DFT results

Task: estimate the LDA result for ordered Mg₀.₅Zn₀.₅O (P3m1, trigonal) (+1% biaxial strain in the (0001) plane).
Answer: total energy per atom referenced to zero strain 1.122 meV per atom and avg. in-plane stress (+ = tension) 1.544 GPa

Task: estimate the PBEsol result for Fe1 Hf2 Li1 O6 (R3, rhombohedral) (remark: doubtful).
Answer: hole effective mass (harmonic mean over directions) 3.212 m_0

Q: What does PBEsol give for BaCaAg2As2 (P-3m1) (-2% biaxial strain in the (11-20) plane)?
A: The lowest ω_opt(Γ) (< 0 if imaginary) is 16.00 cm⁻¹.

Q: What does PBEsol give for Na1 S1 Tl1 (P3m1, trigonal)?
A: The ε(0) is 12.1.